DFT results

Calculations on the isolated neutral Zn–Xe diatomic system (lowest state found, E(AB) − E(A) − E(B)) with scalar-relativistic MP2 (remark: not checked against measurements) yield an interaction potential at an internuclear distance of 0.45 Å of 3257.0 eV, an interaction potential at an internuclear distance of 0.5 Å of 2335.1 eV, an interaction potential at an internuclear distance of 0.6 Å of 1298.6 eV, an interaction potential at an internuclear distance of 0.7 Å of 774.1 eV, an interaction potential at an internuclear distance of 0.8 Å of 471.2 eV and an interaction potential at an internuclear distance of 0.9 Å of 287.8 eV.
Calculations on the isolated neutral Ar–Rb diatomic system (lowest state found, E(AB) − E(A) − E(B)) with scalar-relativistic MP2 (remark: not checked against measurements) yield an interaction potential at an internuclear distance of 1.5 Å of 27.62 eV, an interaction potential at an internuclear distance of 1.6 Å of 20.32 eV, an interaction potential at an internuclear distance of 1.8 Å of 10.84 eV, an interaction potential at an internuclear distance of 2 Å of 5.638 eV, an interaction potential at an internuclear distance of 2.2 Å of 2.868 eV and an interaction potential at an internuclear distance of 2.4 Å of 1.438 eV.
With scalar-relativistic Hartree-Fock, we obtain for an isolated pair of neutral Sb and Pb atoms (lowest electronic state found, relative to the separate atoms) (remark: not checked against measurements; lacks spin-orbit coupling, which matters here) an interaction potential at an internuclear distance of 2 Å of 5.618 eV, an interaction potential at an internuclear distance of 2.2 Å of 2.166 eV and an interaction potential at an internuclear distance of 2.4 Å of 0.556 eV.
Calculations on the isolated neutral Kr–Hg diatomic system (lowest state found, E(AB) − E(A) − E(B)) with scalar-relativistic PBE0 (remark: not checked against measurements) yield an interaction potential at an internuclear distance of 0.8 Å of 649.4 eV, an interaction potential at an internuclear distance of 0.9 Å of 401.3 eV, an interaction potential at an internuclear distance of 1 Å of 252.0 eV, an interaction potential at an internuclear distance of 1.1 Å of 161.9 eV, an interaction potential at an internuclear distance of 1.2 Å of 106.4 eV and an interaction potential at an internuclear distance of 1.3 Å of 71.28 eV.
With scalar-relativistic LDA, we obtain for an isolated pair of neutral Au and Tl atoms (lowest electronic state found, relative to the separate atoms) (remark: not checked against measurements; lacks spin-orbit coupling, which matters here) an interaction potential at an internuclear distance of 1.2 Å of 160.4 eV, an interaction potential at an internuclear distance of 1.3 Å of 104.4 eV, an interaction potential at an internuclear distance of 1.4 Å of 68.08 eV, an interaction potential at an internuclear distance of 1.5 Å of 43.55 eV, an interaction potential at an internuclear distance of 1.6 Å of 26.80 eV and an interaction potential at an internuclear distance of 1.8 Å of 8.504 eV.
With scalar-relativistic MP2, we obtain for the isolated neutral Rb–Tc diatomic system (lowest state found, E(AB) − E(A) − E(B)) (remark: not checked against measurements) an interaction potential at an internuclear distance of 1 Å of 194.4 eV, an interaction potential at an internuclear distance of 1.1 Å of 124.1 eV, an interaction potential at an internuclear distance of 1.2 Å of 79.92 eV, an interaction potential at an internuclear distance of 1.3 Å of 52.17 eV, an interaction potential at an internuclear distance of 1.4 Å of 34.36 eV and an interaction potential at an internuclear distance of 1.5 Å of 22.42 eV.
Calculations on the isolated neutral Kr–I diatomic system (lowest state found, E(AB) − E(A) − E(B)) with scalar-relativistic r2SCAN (remark: not checked against measurements) yield an interaction potential at an internuclear distance of 3.5 Å of -0.028 eV.
Calculations on the isolated neutral Ni–Sr diatomic system (lowest state found, E(AB) − E(A) − E(B)) with scalar-relativistic r2SCAN (remark: not checked against measurements) yield an interaction potential at an internuclear distance of 2 Å of -1.237 eV.
With scalar-relativistic PBE0, we obtain for the isolated neutral Ne–Nb diatomic system (lowest state found, E(AB) − E(A) − E(B)) (remark: not checked against measurements) an interaction potential at an internuclear distance of 0.5 Å of 842.5 eV, an interaction potential at an internuclear distance of 0.6 Å of 471.2 eV, an interaction potential at an internuclear distance of 0.7 Å of 267.9 eV, an interaction potential at an internuclear distance of 0.8 Å of 160.2 eV, an interaction potential at an internuclear distance of 0.9 Å of 101.3 eV and an interaction potential at an internuclear distance of 1 Å of 66.50 eV.
With scalar-relativistic ωB97M-V, we obtain for an isolated pair of neutral Kr and Pb atoms (lowest electronic state found, relative to the separate atoms) (remark: not checked against measurements) an interaction potential at an internuclear distance of 0.8 Å of 685.1 eV, an interaction potential at an internuclear distance of 0.9 Å of 425.8 eV and an interaction potential at an internuclear distance of 1 Å of 270.9 eV.
With scalar-relativistic PBE0, we obtain for the isolated neutral H–Li diatomic system (lowest state found, E(AB) − E(A) − E(B)) (remark: not checked against measurements) an interaction potential at an internuclear distance of 0.25 Å of 65.15 eV, an interaction potential at an internuclear distance of 0.3 Å of 47.81 eV, an interaction potential at an internuclear distance of 0.35 Å of 36.71 eV, an interaction potential at an internuclear distance of 0.4 Å of 29.03 eV, an interaction potential at an internuclear distance of 0.45 Å of 23.29 eV and an interaction potential at an internuclear distance of 0.5 Å of 18.68 eV.
With scalar-relativistic ωB97M-V, we obtain for the isolated neutral He–Mo diatomic system (lowest state found, E(AB) − E(A) − E(B)) (remark: not checked against measurements) an interaction potential at an internuclear distance of 0.07 Å of 9956.1 eV, an interaction potential at an internuclear distance of 0.1 Å of 5812.8 eV, an interaction potential at an internuclear distance of 0.125 Å of 4023.2 eV, an interaction potential at an internuclear distance of 0.15 Å of 2914.9 eV, an interaction potential at an internuclear distance of 0.2 Å of 1698.9 eV and an interaction potential at an internuclear distance of 0.25 Å of 1101.8 eV.
With scalar-relativistic PBE0, we obtain for the isolated neutral Ga–Pb diatomic system (lowest state found, E(AB) − E(A) − E(B)) (remark: not checked against measurements; lacks spin-orbit coupling, which matters here) an interaction potential at an internuclear distance of 1.8 Å of 5.198 eV, an interaction potential at an internuclear distance of 2 Å of 1.287 eV, an interaction potential at an internuclear distance of 2.2 Å of -0.756 eV and an interaction potential at an internuclear distance of 2.4 Å of -1.690 eV.
With scalar-relativistic PBE0, we obtain for the isolated neutral Li–O diatomic system (lowest state found, E(AB) − E(A) − E(B)) (remark: not checked against measurements) an interaction potential at an internuclear distance of 0.25 Å of 396.9 eV, an interaction potential at an internuclear distance of 0.3 Å of 259.7 eV, an interaction potential at an internuclear distance of 0.35 Å of 175.8 eV, an interaction potential at an internuclear distance of 0.4 Å of 122.8 eV, an interaction potential at an internuclear distance of 0.45 Å of 88.58 eV and an interaction potential at an internuclear distance of 0.5 Å of 65.96 eV.
With scalar-relativistic Hartree-Fock, we obtain for an isolated pair of neutral Sc and Pt atoms (lowest electronic state found, relative to the separate atoms) (remark: not checked against measurements) an interaction potential at an internuclear distance of 0.7 Å of 691.4 eV, an interaction potential at an internuclear distance of 0.8 Å of 401.2 eV and an interaction potential at an internuclear distance of 0.9 Å of 239.6 eV.
Calculations on an isolated pair of neutral Al and Cl atoms (lowest electronic state found, relative to the separate atoms) with scalar-relativistic ωB97M-V (remark: not checked against measurements) yield an interaction potential at an internuclear distance of 0.125 Å of 11141.0 eV, an interaction potential at an internuclear distance of 0.15 Å of 8161.3 eV, an interaction potential at an internuclear distance of 0.2 Å of 4739.9 eV, an interaction potential at an internuclear distance of 0.25 Å of 2979.3 eV, an interaction potential at an internuclear distance of 0.3 Å of 2007.7 eV and an interaction potential at an internuclear distance of 0.35 Å of 1439.1 eV.